Within PBEsol, cubic ordered Sc0.25Al0.75N (Pm-3m) (remark: doubtful) is found to have an energy of mixing ΔE_mix (reference states: ScN and AlN, both in space group Fm-3m) of 152.3 meV atom⁻¹.